DFT results

MgCoPt2B (space group P4/mmm) (on the lattice of MgCoNi2B) was studied in r2SCAN meta-GGA, where its v$_{t}$ (polycrystal) equals 3.055 km s⁻¹ and its θ$_{D}$ from elastic constants equals 458.3 K.